First-principles data

Q: What does r2SCAN give for AgScSeS (No. 160)?
A: The mass density is 4.90 g/cc, the decomposition energy (negative if stable) is 16 meV per atom and the atomisation energy per atom is 4.45 eV per atom.

Task: estimate the r2SCAN+rVV10 result for Sc2AgSi2 (No. 127).
Answer: mass density 4.78 g/cc, decomposition energy (negative if stable) 36 meV per atom, atomisation energy per atom 4.92 eV per atom and electronic density of states at the Fermi level N(E_F) 0.50 per eV per atom